Simulation summary

formula & case & functional & remark & result \\
\hline
non-crystalline Al$_{2}$O$_{3}$ with 7.2 surface OH groups per square nanometer & reaction O-H* + MoCl5 → O-MoCl4* + HCl at a full inhibitor layer of trichloro(propyl)silane (bound by Si(nPr)Cl3 + H* → SiC3H7Cl2* + HCl; 2.7 per nm²), less one molecule per cell,, slab cell with a surface area of 1.11 nm² & optB88-vdW//r2SCAN+rVV10 & not checked against measurements; one patch of a glass that a learned potential made; the slab has a lower form & transition-state energy (relative to the separated reactants) -0.34 eV; activation barrier (from the adsorbed state) 1.09 eV; shift of the transition-state energy by the inhibitor (inhibited less uninhibited surface, each at its best site) 0.88 eV; reaction energy (from the separated reactants to the adsorbed products) -1.03 eV; reaction energy (from the separated reactants to the separated products) -0.97 eV \\
amorphous WO3 with 4.1 OH per nm² (a model of tungsten's native oxide) & reaction Ru(PhEt)(Et-chd) → C16H21Ru* + H* (by C-H scission; Ru(PhEt)(Et-chd) = (1-ethyl-1,4-cyclohexadiene)(ethylbenzene)ruthenium), 1.46 nm² cell & HSE06-D3(BJ)//r2SCAN+rVV10 & r2SCAN+rVV10 missed its lab check on barriers; a lower path may exist; its electronic state is in doubt; one patch of a glass that a learned potential made; the path was followed in a higher electronic state & transition-state energy (relative to the separated reactants) 0.17 eV \\
non-crystalline TiO$_{2}$ with 4.1 surface OH groups per square nanometer & reaction [C6H5N]H* + Ti(NMe2)4 → [C6H5N]Ti(NMe2)3* + HNMe2 (Ti(NMe2)4 = tetrakis(dimethylamido)titanium) at a full inhibitor layer of aniline (bound by aniline + OH* → C6H6N* + H2O; 2.7 per nm²), slab cell with a surface area of 1.46 nm² & rev-vdW-DF2//r2SCAN+rVV10 & not checked against measurements; one patch of a glass that a learned potential made & transition-state energy (relative to the separated reactants) 0.09 eV; activation barrier (from the adsorbed state) 1.12 eV; reaction energy (from the separated reactants to the adsorbed products) -1.17 eV; reaction energy (from the separated reactants to the separated products) -0.76 eV \\
Mo(110) (clean surface) & reaction MoOF4 → MoOF4* (between the inhibitors) at a full inhibitor layer of butanethiol (bound by BuSH → C4H9S* + ½ H2; 5.9 per nm²), less one molecule per cell,, slab cell with a surface area of 1.54 nm² & rev-vdW-DF2//r2SCAN+rVV10 & not checked against measurements; the inhibitors move aside, over an unknown barrier; the top may be a constrained point on the way into the layer & transition-state energy (relative to the separated reactants) -0.94 eV \\
β-Si$_{3}$N$_{4}$(0001) (NH$_{2}$: 6.0 nm⁻², NH: 6.0 nm⁻²) & etch step (*N)2(*NH)Si(SH) + HF(g) + H2O(g) → (*N)2(*NH)SiF + H2O(g) + H2S(g) (HF replacing SH, with H2O as the proton's relay), 1.50 nm² slab model & HSE06-D3(BJ)//r2SCAN+rVV10 with a ωB97M-V cluster correction & r2SCAN+rVV10 missed its lab check on barriers; a barrierless path may exist; a higher saddle may lie on the way & transition-state energy (relative to the separated reactants) 0.71 eV; reverse barrier (from the adsorbed products) 2.20 eV \\
TiN(111) capped by 1 ML O in the next-layer N positions, with one in three O bearing H & reaction O-H* + MoF6 → O-MoF5* + HF, slab cell with a surface area of 0.93 nm² & optB88-vdW//r2SCAN+rVV10 & r2SCAN+rVV10 missed its lab check on barriers & transition-state energy (relative to the separated reactants) -0.65 eV \\
non-crystalline HfO$_{2}$ with 6.7 surface OH groups per square nanometer & reaction [C6H5N]H* + Hf(NEtMe)4 → [C6H5N]Hf(NEtMe)3* + HNEtMe (Hf(NEtMe)4 = tetrakis(ethylmethylamido)hafnium) at a full inhibitor layer of aniline (bound by aniline + OH* → C6H6N* + H2O; 4.2 per nm²), slab cell with a surface area of 1.19 nm² & HSE06-D3(BJ)//r2SCAN+rVV10 & not checked against measurements; a higher saddle may lie on the way; an unconfirmed saddle; one patch of a glass that a learned potential made & transition-state energy (relative to the separated reactants) 1.69 eV \\
SiO$_{2}$ in non-crystalline form & reaction Si-O + HBr → Si-Br + H-O of one molecule with one Si-O bond, min. found across such bonds & r2SCAN on r2SCAN+rVV10 geometries & barely checked against measurements; a learned potential made the glass; probably about 0.2 eV too low, to judge by coupled cluster on molecules & transition-state energy (relative to the free gas and the empty glass) 0.88 eV \\
Cu(111) (clean surface) & reaction [C4H9S]* + AlMe2(OiPr) → Me* + [C4H9S]AlMe(OiPr) (AlMe2(OiPr) = isopropoxodimethylaluminium) at a full inhibitor layer of butanethiol (bound by BuSH → C4H9S* + ½ H2; 6.1 per nm²), slab cell with a surface area of 1.48 nm² & r2SCAN+rVV10 & not checked against measurements; from a constrained structure, not a true saddle & transition-state energy (relative to the separated reactants) 3.21 eV; activation barrier (from the adsorbed state) 3.59 eV \\
W(110) (clean surface) & reaction WCl5 → WCl4* + Cl* at a full inhibitor layer of acetylacetone (enol) (bound by Hacac → C5H7O2* + ½ H2; 2.7 per nm²), slab cell with a surface area of 1.48 nm² & optB88-vdW//r2SCAN+rVV10 & not checked against measurements; the top may be a constrained point on the way into the layer & transition-state energy (relative to the separated reactants) 0.36 eV \\
HfSiO$_{4}$ in non-crystalline form & reaction Hf-O + H2 → Hf-H + H-O of one molecule with one Hf-O bond, one representative scissile bond (2.07 Å), attacked Hf centre bound to 6 O, leaving-group O bound to 1 Si and 2 Hf at 100° and 141° to the scissile bond & r2SCAN on r2SCAN+rVV10 geometries & barely checked against measurements; a learned potential made the glass; probably about 0.2 eV too low, to judge by coupled cluster on molecules; the search is unsure in glasses with a metal; the attacked bond doesn't fully break & transition-state energy (relative to the free gas and the empty glass) 2.00 eV; activation barrier (from the molecule's lowest state beside the bond) 1.71 eV \\
SiO$_{2}$ (amorphous, Si:OH = 6:1, model formula Si$_{36}$O$_{75}$H$_{6}$) & reaction Si-O + H2 → Si-H + H-O of one molecule with one Si-O bond, 3 typical bonds, averaged & r2SCAN+rVV10 & barely checked against measurements; the glass is a bond-switching model; probably about 0.2 eV too low, to judge by coupled cluster on molecules & transition-state energy (relative to the free gas and the empty glass) 2.64 eV; activation barrier (from the molecule's lowest state beside the bond) 2.39 eV \\
Pt(111) (clean surface) & reaction Mo(PhEt)2 → Mo(PhEt)* + PhEt* (Mo(PhEt)2 = bis(ethylbenzene)molybdenum), slab cell with a surface area of 1.07 nm² & optB88-vdW//r2SCAN+rVV10 & r2SCAN+rVV10 missed its lab check on barriers; a structure isn't fully relaxed; from a constrained structure, not a true saddle; its electronic state is in doubt & transition-state energy (relative to the separated reactants) -2.62 eV \\
H-free amorphous silicon oxycarbide with 9 at.% C (Si$_{42}$C$_{10}$O$_{64}$ model) & reaction Si-C + NH3 → Si-NH2 + H-C of one molecule with one Si-C bond, for a representative 1.89 Å bond between the Si under attack (bound to 2 O, 2 C) and the leaving-group C (bound to 4 Si, at 84°, 103° and 112° to the bond) & rev-vdW-DF2 on r2SCAN+rVV10 geometries & barely checked against measurements; the glass is a bond-switching model; probably about 0.2 eV too low, to judge by coupled cluster on molecules & transition-state energy (relative to the free gas and the empty glass) 3.61 eV \\
Si$_{2}$N$_{2}$O in non-crystalline form & reaction Si-N + HBr → Si-Br + H-N of one molecule with one Si-N bond, one site picked for a low product, d(Si–N) = 1.87 Å, CN(attacked Si) = 1 O + 3 N, CN(leaving N) = 3 Si, ∠Si–N–Si = 89° and 153° to this bond & r2SCAN on r2SCAN+rVV10 geometries & barely checked against measurements; a learned potential made the glass; probably about 0.2 eV too low, to judge by coupled cluster on molecules & transition-state energy (relative to the free gas and the empty glass) 2.18 eV; activation barrier (from the molecule's lowest state beside the bond) 1.32 eV \\
Ru(0001) (clean surface) & reaction [C2H3O2]* + Ru(EtCp)(NC4H4) → EtCp* + [C2H3O2]Ru(NC4H4)* (Ru(EtCp)(NC4H4) = (ethylcyclopentadienyl)(pyrrolyl)ruthenium) at a full inhibitor layer of acetic acid (bound by AcOH → C2H3O2* + ½ H2; 7.6 per nm²), less one molecule per cell,, slab cell with a surface area of 1.57 nm² & rev-vdW-DF2//r2SCAN+rVV10 & not checked against measurements; from a constrained structure, not a true saddle & transition-state energy (relative to the separated reactants) 4.66 eV; activation barrier (from the adsorbed state) 5.18 eV \\
a-SiN:H with 20 at.% H (Si$_{44}$N$_{62}$H$_{26}$ model) & reaction Si-N + H2 → Si-H + H-N of one molecule with one Si-N bond, single reaction site picked for a low TS: breaking bond 1.75 Å, first shell of attacked Si 4 N, first shell of leaving N 3 Si, angles to the bond at leaving atom 116° and 133° & PBE0-D3(BJ) on r2SCAN+rVV10 geometries & barely checked against measurements; the glass is a bond-switching model; other bonds change too; probably about 0.2 eV too low, to judge by coupled cluster on molecules; the attacked bond doesn't fully break & transition-state energy (relative to the free gas and the empty glass) 1.10 eV; activation barrier (from the molecule's lowest state beside the bond) 1.11 eV \\
Si-rich a-SiN:H with 13 at.% H (Si$_{52}$N$_{56}$H$_{16}$ model) & reaction Si-N + H2 → Si-H + H-N of one molecule with one Si-N bond, at one 1.79 Å bond picked as typical, with the attacked Si bonded to 1 H, 2 N and 1 Si, and the leaving N to 3 Si at angles of 108° and 115° to the bond & r2SCAN on r2SCAN+rVV10 geometries & barely checked against measurements; the glass is a bond-switching model; other bonds change too; probably about 0.2 eV too low, to judge by coupled cluster on molecules & transition-state energy (relative to the free gas and the empty glass) 2.62 eV; activation barrier (from the molecule's lowest state beside the bond) 1.92 eV \\
hydrogenated amorphous carbon (a-C:H) with 36% H (modelled as C96H54) & reaction C=C + H2O → C(OH)-CH of one molecule with one C=C bond, at one 1.34 Å bond picked for a low transition state, with the attacked C bonded to 3 C, and the double bond's other C to 1 H and 2 C at angles of 116° and 128° to the bond & rev-vdW-DF2 on r2SCAN+rVV10 geometries & barely checked against measurements; the glass is a bond-switching model; probably about 0.2 eV too low, to judge by coupled cluster on molecules & transition-state energy (relative to the free gas and the empty glass) 1.41 eV; activation barrier (from the molecule's lowest state beside the bond) 1.69 eV \\
amorphous SiBCN (hydrogen content 8 at.%, cell composition Si$_{28}$B$_{24}$N$_{54}$C$_{8}$H$_{10}$) & reaction B-N + NH3 → B-NH2 + H-N of one molecule with one B-N bond, one representative bond, r = 1.58 Å, attacked atom B (neighbors N ×3), leaving atom N (neighbors B ×3, Si ×1, angles to the bond 103°/106°/136°) & r2SCAN+rVV10 & barely checked against measurements; the glass is a bond-switching model; this glass's gap and easiest reactions may be those of defects; probably about 0.2 eV too low, to judge by coupled cluster on molecules & transition-state energy (relative to the free gas and the empty glass) 1.81 eV \\
hydroxylated monoclinic ZrO$_{2}$ ($\bar{1}$11) surface with a bridging OH density of 4.5 nm⁻² & reaction Ru(tmm)(CO)3 → Ru(tmm)(CO)2* + CO (Ru(tmm)(CO)3 = tricarbonyl(trimethylenemethane)ruthenium) at a full inhibitor layer of acetic acid (bound by AcOH + OH* → C2H3O2* + H2O; 4.5 per nm²), slab cell with a surface area of 1.33 nm² & r2SCAN+rVV10 & not checked against measurements; from a constrained structure, not a true saddle & transition-state energy (relative to the separated reactants) 2.73 eV; activation barrier (from the adsorbed state) 3.49 eV; shift of the transition-state energy by the inhibitor (inhibited less uninhibited surface, each at its best site) 2.03 eV \\
amorphous Ta2O5 with 4.7 OH per nm² & reaction O-H* + MoO2Cl2 → O-MoO2Cl* + HCl at a full inhibitor layer of (dimethylamino)trimethylsilane (bound by SiMe3(NMe2) + H* → SiC3H9* + C2H7N; 3.9 per nm²), 1.27 nm² cell & HSE06-D3(BJ)//r2SCAN+rVV10 & not checked against measurements; from a constrained structure, not a true saddle; one patch of a glass that a learned potential made; the constraint may raise the top; the slab has a lower form; the true top may be higher & transition-state energy (relative to the separated reactants) 2.07 eV; activation barrier (from the adsorbed state) 2.61 eV; shift of the transition-state energy by the inhibitor (inhibited less uninhibited surface, each at its best site) 3.45 eV \\
hydrogenated amorphous silicon carbide (SiC:H) with 42% H (modelled as Si40C44H60) & reaction Si-Si + NH3 → Si-NH2 + H-Si of one molecule with one Si-Si bond, mean over 3 typical bonds & PBE0-D3(BJ) on r2SCAN+rVV10 geometries & barely checked against measurements; the glass is a bond-switching model; probably about 0.2 eV too low, to judge by coupled cluster on molecules; many such bonds gave no path; at some sites the attacked bond doesn't fully break & transition-state energy (relative to the free gas and the empty glass) 2.87 eV; activation barrier (from the molecule's lowest state beside the bond) 2.56 eV \\
non-crystalline SiCN hydrogenated to 39 at.% H (cell formula Si$_{36}$N$_{22}$C$_{28}$H$_{54}$) & reaction Si-H + H2 → Si-H + H2 of one molecule with one Si-H bond, one site selected for low TS energy, d(Si–H) = 1.48 Å, attacked Si with 1 H and 3 C neighbors, leaving H with 1 Si & r2SCAN+rVV10 & barely checked against measurements; the glass is a bond-switching model; other bonds change too; probably about 0.2 eV too low, to judge by coupled cluster on molecules; the highest of 2 saddles & transition-state energy (relative to the free gas and the empty glass) 1.80 eV; activation barrier (from the molecule's lowest state beside the bond) 1.60 eV \\
Hf$_{2}$Si$_{2}$O$_{5}$N$_{2}$ in non-crystalline form & reaction Hf-O + H2O → Hf-OH + H-O of one molecule with one Hf-O bond, min. found across such bonds & PBE0-D3(BJ) on r2SCAN+rVV10 geometries & barely checked against measurements; a learned potential made the glass; probably about 0.2 eV too low, to judge by coupled cluster on molecules; the search is unsure in glasses with a metal; the attacked bond doesn't fully break & transition-state energy (relative to the free gas and the empty glass) -0.84 eV \\